DFT results

(101) face of low cristobalite (SiO$_2$) bearing 4.9 F atoms per nm², etch step (*O)2SiF2 + FNO(g) → (*O)SiF3 + *ONO (FNO breaking the Si-O back bond; once the site has reacted with 1 HF), 1.63 nm² surface cell by transition-state theory on rev-vdW-DF2//r2SCAN+rVV10 (remark: r2SCAN+rVV10 missed its lab check on barriers; a lower path may exist) → base-10 logarithm of the reaction rate in s⁻¹ per unoccupied site, starting from the gaseous reactant at 1 Torr and 25 °C -6.3, base-10 logarithm of the reaction rate in s⁻¹ per unoccupied site, starting from the gaseous reactant at 1 Torr and 250 °C -3.4, base-10 logarithm of the reaction rate in s⁻¹ per unoccupied site, starting from the gaseous reactant at 1 Torr and 600 °C -1.6, log₁₀ of the surface reaction rate constant k (s⁻¹) from the adsorbed state at 25 °C 2.2
gaseous SnMe3(NEtMe) by PBE0-D3(BJ) → shortest Sn-C distance, centre to ligand 2.142 Å, longest Sn-C bond length, centre to ligand 2.152 Å, d(Sn-N), centre to ligand 2.056 Å, IAO atomic charge at the Sn centre 1.26 e, Bader charge of the central Sn atom 1.74 e